Simulation summary

BiSbNi2 (P-6m2) by r²SCAN+rVV10 (remark: doubtful: it includes the strain energy of another functional's geometry) -> alloy formation enthalpy from the P63/mmc parent compounds BiNi and SbNi 9.609 meV per atom